Formula	Space group	Case	Functional	Remark	Result
ZrSi2	Cmcm, no. 63	substitutional vanadium impurity at the Zr site	PBEsol on r2SCAN geometries	not checked against measurements	solution energy (against bulk V and bulk Zr) 1.87 eV
Ni2Si	Pnma, no. 62	substitutional Nb impurity at the Ni site, lowest-energy inequivalent site	RPBE on r2SCAN geometries	not checked against measurements	solution energy (against bulk Nb and bulk Ni) 0.77 eV
TaSi2	P6_222, no. 180	substitutional K impurity at the Ta site, chemical potentials bounded by the elemental phases or spontaneous vacancy formation, competing compounds not considered	DFT (r2SCAN)	not checked against measurements	solution energy (Ta-rich, K from bulk K) 7.17 eV; solution energy (Si-rich, K from bulk K) 5.80 eV
HfB2	P6/mmm, no. 191	O trapped at a vacancy of B, O coordinated by 1 B, vacancy formation energy included, O from H2O releasing H2, removed B referenced to elemental B	r2SCAN+rVV10 on rescaled r2SCAN geometries	not checked against measurements	solution energy (without zero-point energy) 4.26 eV; solution energy (with zero-point energy from r2SCAN) 4.05 eV
PtAl2	Fm-3m, no. 225	substitutional W impurity at the Al site	PBEsol on r2SCAN geometries	not checked against measurements	solution energy (against bulk W and bulk Al) 2.69 eV
single Sb interstitial in amorphous sp² BN	-	charge state q = +1, electron chemical potential at midgap, average over the cells' most stable sites	r2SCAN+rVV10 on r2SCAN geometries	not checked against measurements; the glass is a bond-switching model; the guest binds to a flaw of the glass in some cells; the glass settled further in some cells	solution energy (against bulk Sb) 1.66 eV; solution energy (against a free Sb atom) -1.13 eV
TiAlN2	I41/amd	Os on Al's site, an ordered alloy	PBEsol on r2SCAN geometries	not checked against measurements	solution energy (against bulk Os and bulk Al) 3.82 eV
HfC	Fm-3m, no. 225	substitutional Cr impurity at the Hf site	DFT (r2SCAN)	not checked against measurements	solution energy (against bulk Cr and bulk Hf) 3.45 eV
IrO2	P4_2/mnm, no. 136	substitutional Y impurity at the Ir site	optB86b-vdW on r2SCAN geometries	not checked against measurements	solution energy (against bulk Y and bulk Ir) -5.76 eV
TiB2	P6/mmm, no. 191	substitutional Zn impurity at the Ti site, chemical potentials bounded by the elemental phases or spontaneous vacancy formation, competing compounds not considered	PBEsol on r2SCAN geometries	not checked against measurements; may not be converged with the cell's size	solution energy (Ti-rich, Zn from bulk Zn) 5.10 eV; solution energy (B-rich, Zn from bulk Zn) 1.71 eV
Ru2Al3	I4/mmm, no. 139	substitutional K impurity at the Al site, lowest-energy inequivalent site	PBEsol on r2SCAN geometries	not checked against measurements	solution energy (against bulk K and bulk Al) 6.43 eV
additional tungsten atom in the amorphous Al3O3N matrix	-	charge state q = +3, electron chemical potential at midgap, average over the cells' most stable sites	DFT (r2SCAN)	not checked against measurements; a learned potential made the glass	solution energy (against bulk W) 4.13 eV; solution energy (against a free W atom) -3.80 eV
NiSi2	Fm-3m, no. 225	substitutional Cr impurity at the Si site, chemical potentials bounded by the elemental phases or spontaneous vacancy formation, competing compounds not considered	DFT (r2SCAN)	not checked against measurements	solution energy (Ni-rich, Cr from bulk Cr) -0.31 eV; solution energy (Si-rich, Cr from bulk Cr) -0.14 eV
an extra Pt atom in amorphous HfO2	-	charge -1, Fermi level at mid-gap, mean over cells' lowest sites	DFT (r2SCAN)	not checked against measurements; a learned potential made the glass; the glass settled further in some cells	solution energy (against bulk Pt) 3.58 eV; solution energy (against a free Pt atom) -2.09 eV
additional nickel atom in the amorphous ZrSiO4 matrix	-	net charge 0, mean of per-cell minimum-energy sites	r2SCAN+rVV10 on r2SCAN geometries	not checked against measurements; a learned potential made the glass	solution energy (against bulk Ni) 1.57 eV; solution energy (against a free Ni atom) -3.28 eV
additional zirconium atom in the amorphous InGaZnO4 matrix	-	charge state q = +4, electron chemical potential at midgap, average over the cells' most stable sites	HSE06 on r2SCAN geometries	not checked against measurements; a learned potential made the glass	solution energy (against a free Zr atom) -15.36 eV
additional cobalt atom in the amorphous Al2SiO5 matrix	-	charge state q = +3, electron chemical potential at midgap, average over the cells' most stable sites	r2SCAN+rVV10 on r2SCAN geometries	not checked against measurements; a learned potential made the glass; charge or spin leaves the guest in some cells	solution energy (against bulk Co) 4.18 eV; solution energy (against a free Co atom) -0.71 eV
OsAl	Pm-3m, no. 221	substitutional Mn impurity at the Os site	optB86b-vdW on r2SCAN geometries	not checked against measurements	solution energy (against bulk Mn and bulk Os) 0.11 eV
additional niobium atom in the amorphous W39Si23N38 matrix	-	largest interstitial voids as initial sites, relaxed, arithmetic mean over sites	PBEsol on r2SCAN geometries	not checked against measurements; a learned potential made the glass; the glass settled further at some sites; an estimate, as the glass settled further at some sites	solution energy (against bulk Nb) -1.17 eV
Mo3Si	Pm-3n, no. 223	substitutional Cd impurity at the Si site	optB86b-vdW on r2SCAN geometries	not checked against measurements	solution energy (against bulk Cd and bulk Si) 2.52 eV
an extra Ni atom in hydrogenated amorphous silicon carbonitride (SiCN:H) with 39% H	-	charge 0, mean over cells' lowest sites	PBEsol on r2SCAN geometries	not checked against measurements; the glass is a bond-switching model	solution energy (against bulk Ni) 1.24 eV
VN	P-6m2, no. 187	substitutional Na impurity at the vanadium site	optB86b-vdW on r2SCAN geometries	not checked against measurements; a structure wasn't relaxed in its final electronic state	solution energy (against bulk Na and bulk V) 5.38 eV
ZrSiO4 (amorphous)	-	one H2O molecule, min.-energy site, 1 cell, d(center–nearest atom) = 1.96 Å in pristine glass, min. contact d(H···O) = 1.60 Å	r2SCAN+rVV10	not checked against measurements; a learned potential made the glass; bonds of the glass change; for the intact gas, which may also react with the glass	solution energy (from the free gas, negative if bound) -1.40 eV; zero-point correction to the solution energy 0.14 eV
RhAl	Pm-3m, no. 221	substitutional Ta impurity at the Al site, chemical potentials bounded by the elemental phases or spontaneous vacancy formation, competing compounds not considered	RPBE on r2SCAN geometries	not checked against measurements; may not be converged with the cell's size	solution energy (Rh-rich, Ta from bulk Ta) -0.13 eV; solution energy (Al-rich, Ta from bulk Ta) 1.46 eV
TiN	Fm-3m, no. 225	substitutional Os impurity at the N site, chemical potentials bounded by the elemental phases or spontaneous vacancy formation, competing compounds not considered	optB86b-vdW on r2SCAN geometries	not checked against measurements	solution energy (Ti-rich, Os from bulk Os) 6.55 eV; solution energy (N-rich, Os from bulk Os) 9.06 eV
V2N	P-31m, no. 162	substitutional Os impurity at the N site, lowest-energy inequivalent site	RPBE on r2SCAN geometries	not checked against measurements	solution energy (against bulk Os and N2) 6.30 eV
Nb2N	P-31m	Bi on N's site, the lowest of the inequivalent sites	optB86b-vdW on r2SCAN geometries	not checked against measurements	solution energy (against bulk Bi and N2) 10.66 eV
CaMgSi2O6 (amorphous)	-	one Ar atom, min.-energy site, 1 cell, d(center–nearest atom) = 2.42 Å in pristine glass, min. contact d(Ar···O) = 2.70 Å	r2SCAN+rVV10	not checked against measurements; a learned potential made the glass	solution energy (from the free gas, negative if bound) 0.65 eV; zero-point correction to the solution energy 0.03 eV
ZrC	Fm-3m, no. 225	substitutional Ni impurity at the Zr site	DFT (r2SCAN)	not checked against measurements	solution energy (against bulk Ni and bulk Zr) 6.21 eV
IrSi	Pnma, no. 62	interstitial Cd	RPBE on r2SCAN geometries	not checked against measurements; it pushes an atom of Ir off its site	solution energy (against bulk Cd) 3.35 eV
Nb4N3	I4/mmm, no. 139	interstitial Ta	DFT (r2SCAN)	not checked against measurements; it pushes an atom of Nb off its site	solution energy (against bulk Ta) 7.74 eV
an extra W atom in amorphous Si3N4	-	charge +4, Fermi level at mid-gap, mean over cells' lowest sites	HSE06 on r2SCAN geometries	not checked against measurements; a learned potential made the glass; the guest binds to a flaw of the glass in some cells; the glass settled further in some cells	solution energy (against a free W atom) -1.58 eV